DFT results

Q: What does PBEsol give for the (111) face of Ge (slab thickness 16.4 Å, H-passivated)?
A: The conduction band minimum below the vacuum level is 4.08 eV.

Task: estimate the PET-OMAD-S (machine-learned potential) result for AlSb (F-43m).
Answer: formation energy from the elements -0.12 eV/atom
In the lab, AlSb (F-43m) shows a formation enthalpy of -50.2 kJ/mol (zincblende, 300 K).

Q: What does PBEsol give for AuBi2 (No. 225) (remark: doubtful)?
A: The N(E) within ~0.2 eV of E_F is 0.271 states/eV per atom.

Task: estimate the r²SCAN result for the (010) face of MnP-type CrP (t_film = 9.1 Å) (remark: doubtful).
Answer: surface formation energy 2.24 J m-2

Q: What does r²SCAN give for an antimony-for-silicon substitution (next to 4 Si) in Si3C (No. 115) (16.7% Sb-doped)?
A: The lattice parameter a is 3.513 Å, the lattice parameter c is 5.154 Å, the mean dopant-site bond length (CN = 4) is 2.500 Å and the relative variation of the volume per atom is 8.272 %.

Q: What does AM05 give for a neutral Sc vacancy (site 2 of 3) in YSc3AlN5 (R3m) (30-atom cell, from the pure elements) (remark: doubtful: it includes the strain energy of another functional's geometry)?
A: The formation energy is 9.63 eV.

Q: What does EAM (force field) give for the (111) surface of Cu3Ni (Pm-3m) (4.1 Å film)?
A: The surface formation energy is 2.27 J m-2.

Task: estimate the HSE06 result for the (11-20) face of H2Cd2O2BrCl (No. 156) (t_film = 5.5 Å).
Answer: VBM depth below vacuum 7.89 eV